First-principles data

ordered Hf$_{0.5}$Ti$_{0.5}$O$_{2}$ in No. 12, +3% [010] uniaxial strain, lateral dimensions fixed by GGA-PBEsol → mean distance to the nearest neighbour 1.946 Å, shortest distance from Ti to its first shell of neighbours 1.865 Å, longest distance from Ti to its first shell of neighbours 2.220 Å
TaSb2VO10 in Amm2, +2.25% biaxial strain in the (010) plane, other dimensions held by GGA-PBEsol → mean distance to the nearest neighbour 1.854 Å, shortest distance from Sb to its first shell of neighbours 1.903 Å, longest distance from Sb to its first shell of neighbours 2.028 Å
PdPtNi in P3m1, on the lattice of CoPtNi by GGA-PBEsol → mean distance to the nearest neighbour 2.486 Å, mean distance from the Pd site to its 12 nearest neighbours 2.606 Å
ordered W$_{0.75}$Mo$_{0.25}$SSe in No. 25, ε$_{biax}$ = +2% in the (010) plane, all other strains zero by PBE+D3(BJ) → mean distance to the nearest neighbour 2.483 Å, shortest distance from W to its first shell of neighbours 2.436 Å, longest distance from W to its first shell of neighbours 2.534 Å
ordered In$_{0.5}$Al$_{0.5}$P$_{0.5}$As$_{0.5}$ in No. 156, fixed InGaPAs cell by GGA-PBEsol → mean distance to the nearest neighbour 2.434 Å, mean distance from the Al site to its 4 nearest neighbours 2.451 Å
NbZr$_{2}$N$_{3}$ in No. 164, fixed HfZr$_{2}$N$_{3}$ cell by GGA-PBEsol → mean distance to the nearest neighbour 2.257 Å, mean distance from the Nb site to its 6 nearest neighbours 2.236 Å
ordered Sn$_{0.125}$Si$_{0.875}$C in No. 160, sheared by +4.5% between the [11-20] and [1-100] axes by GGA-PBEsol → mean distance to the nearest neighbour 1.892 Å, shortest distance from Si to its first shell of neighbours 1.844 Å, longest distance from Si to its first shell of neighbours 1.940 Å
Co4NiSi10 in R-3m, -4.5% biaxial strain in the (10-10) plane, other dimensions held by GGA-PBE → mean distance to the nearest neighbour 2.228 Å, shortest distance from Si to its first shell of neighbours 2.202 Å, longest distance from Si to its first shell of neighbours 2.658 Å
Sn2S3Se in Pmc21, +2.4% uniaxial strain along [010], other dimensions held by PBE+D3(BJ) → mean distance to the nearest neighbour 2.613 Å, shortest distance from S to its first shell of neighbours 2.590 Å, longest distance from S to its first shell of neighbours 2.635 Å
Ge$_{3}$C in No. 12, ε$_{biax}$ = +2% in the (010) plane, all other strains zero by r²SCAN → mean distance to the nearest neighbour 1.961 Å, shortest distance from Ge to its first shell of neighbours 2.055 Å, longest distance from Ge to its first shell of neighbours 2.183 Å
SnSi$_{2}$CGe$_{2}$ in No. 44, ε$_{biax}$ = +2% in the (001) plane, all other strains zero by GGA-PBEsol → mean distance to the nearest neighbour 2.257 Å, shortest distance from C to its first shell of neighbours 2.061 Å, longest distance from C to its first shell of neighbours 2.295 Å
MnReS$_{4}$ in No. 2, -2.25% [001] uniaxial strain, lateral dimensions fixed by PBE+D3(BJ) → mean distance to the nearest neighbour 2.278 Å, shortest distance from S to its first shell of neighbours 2.228 Å, longest distance from S to its first shell of neighbours 2.458 Å
GeSSe in P3m1, +2% uniaxial strain along [11-20], other dimensions held by PBE+D3(BJ) → mean distance to the nearest neighbour 2.492 Å, shortest distance from S to its first shell of neighbours 2.436 Å, longest distance from S to its first shell of neighbours 2.469 Å
Cu2InGaO4 in P-3m1, +1.5% shear strain between [11-20] and [1-100] by GGA-PBEsol → mean distance to the nearest neighbour 1.897 Å, shortest distance from O to its first shell of neighbours 1.833 Å, longest distance from O to its first shell of neighbours 2.061 Å
TiMoN$_{2}$ in No. 187, ε$_{biax}$ = -3% in the (10-10) plane, all other strains zero by GGA-PBEsol → mean distance to the nearest neighbour 2.091 Å, shortest distance from Ti to its first shell of neighbours 2.102 Å, longest distance from Ti to its first shell of neighbours 2.113 Å
Pb$_{2}$FeNbO$_{6}$ in No. 123, sheared by +3% between the [001] and [100] axes by GGA-PBEsol → mean distance to the nearest neighbour 2.101 Å, shortest distance from Fe to its first shell of neighbours 1.977 Å, longest distance from Fe to its first shell of neighbours 1.981 Å
Co$_{3}$NiSi$_{8}$ in No. 12, ε$_{biax}$ = +1% in the (001) plane, all other strains zero by GGA-PBEsol → mean distance to the nearest neighbour 2.308 Å, shortest distance from Si to its first shell of neighbours 2.298 Å, longest distance from Si to its first shell of neighbours 2.348 Å
CdHg2ZnS4 in Amm2, +4.5% biaxial strain in the (100) plane, other dimensions held by GGA-PBEsol → mean distance to the nearest neighbour 2.505 Å, shortest distance from S to its first shell of neighbours 2.437 Å, longest distance from S to its first shell of neighbours 2.657 Å
half-Heusler TaFeSb, +3% [110] uniaxial strain, lateral dimensions fixed by GGA-PBE → mean distance to the nearest neighbour 2.578 Å, shortest distance from Ta to its first shell of neighbours 2.572 Å, longest distance from Ta to its first shell of neighbours 2.635 Å
Zn$_{3}$InScO$_{6}$ in No. 160, fixed Zn$_{3}$InGaO$_{6}$ cell by GGA-PBE → mean distance to the nearest neighbour 1.987 Å, mean distance from the Sc site to its 5 nearest neighbours 2.005 Å
Sr2OBr2 in Cmmm, on the lattice of Sr2OCl2 by r²SCAN → mean distance to the nearest neighbour 2.687 Å, mean distance from the Br site to its 12 nearest neighbours 3.329 Å
Ba2ScTaO6 in P4/mmm, on the lattice of Ba2FeTaO6 by DFT-LDA → mean distance to the nearest neighbour 2.107 Å, mean distance from the Sc site to its 6 nearest neighbours 2.024 Å
CuInO$_{2}$ (copper indium oxide) in No. 160, fixed CuGaO$_{2}$ cell by GGA-PBE → mean distance to the nearest neighbour 2.005 Å, mean distance from the In site to its 4 nearest neighbours 2.097 Å
AsGaSe2Te in R3m, on the lattice of SbGaSe2Te by PBE+D3(BJ) → mean distance to the nearest neighbour 2.727 Å, mean distance from the As site to its 6 nearest neighbours 2.768 Å